Cd3Sn (Pm-3m); HSE06 hybrid DFT; lowest q = 0 optical phonon frequency ν_opt (minus sign if imaginary): 42.54 cm^-1
SrMgBr2 (R-3m); DFT-LDA; lowest q = 0 optical phonon frequency ν_opt (minus sign if imaginary): -34.08 cm^-1
NiAuIrTa (I-4m2); HSE06 hybrid DFT; lowest q = 0 optical phonon frequency ν_opt (minus sign if imaginary): 98.03 cm^-1
Rh5Ag2 (I4/mmm), +1% strain applied along the [001] axis; PET-OMat-S (machine-learned potential); lowest q = 0 optical phonon frequency ν_opt (minus sign if imaginary): 61.37 cm^-1
Tl2Se (P-3m1); r2SCAN meta-GGA; lowest q = 0 optical phonon frequency ν_opt (minus sign if imaginary): 48.21 cm^-1
AuMoZr2 (P4/mmm); MACE-MPA-0 (machine-learned potential); lowest q = 0 optical phonon frequency ν_opt (minus sign if imaginary): 89.32 cm^-1
Ag4Rh (I4/m), -1.2% strain applied along the [001] axis; HSE06 hybrid DFT; lowest q = 0 optical phonon frequency ν_opt (minus sign if imaginary): 103.9 cm^-1
Be2LiNaSb2 (P-3m1), +1.2% strain applied along the [11-20] axis; DFT (PBEsol); lowest q = 0 optical phonon frequency ν_opt (minus sign if imaginary): 49.99 cm^-1
Al5PtWTi (Pmm2); PET-OMat-S (machine-learned potential); lowest q = 0 optical phonon frequency ν_opt (minus sign if imaginary): 83.13 cm^-1
ordered Fe3Sn0.5Ge0.5 (P4/mmm); DFT (PBEsol); lowest q = 0 optical phonon frequency ν_opt (minus sign if imaginary): 115.5 cm^-1
Zr3TiN2 (Amm2); PET-MAD-S 1.6 (machine-learned potential); lowest q = 0 optical phonon frequency ν_opt (minus sign if imaginary): 10.01 cm^-1
SnZn2SiAs4 (I-42m), (001)-plane biaxial strain: -0.8%; HSE06 hybrid DFT; lowest q = 0 optical phonon frequency ν_opt (minus sign if imaginary): 71.01 cm^-1
Sn4NiCu (R-3m); r2SCAN meta-GGA; lowest q = 0 optical phonon frequency ν_opt (minus sign if imaginary): 67.62 cm^-1
Mn3TaGe2C2 (P3m1); DFT (PBEsol); lowest q = 0 optical phonon frequency ν_opt (minus sign if imaginary): 83.07 cm^-1
Ga3AlPBi3 (Pmm2); HSE06 hybrid DFT; lowest q = 0 optical phonon frequency ν_opt (minus sign if imaginary): 34.31 cm^-1
LuAsO4 (P4/nbm); DFT (PBEsol); lowest q = 0 optical phonon frequency ν_opt (minus sign if imaginary): 108.7 cm^-1